First-principles data

Within PBEsol on rescaled r2SCAN geometries, an additional O atom in a-W$_{39}$Si$_{23}$N$_{38}$ (single supercell, highest saddle of the minimax percolating path, d(Si) = 1.70, 1.81 Å, d(N) = 2.34 Å, ZPE-uncorrected) (remark: not checked against measurements; for H in metallic glasses such barriers are mostly above the measured ones; a learned potential made the glass) is found to have an activation energy for permeation per atom relative to triplet O$_{2}$ gas of -0.76 eV.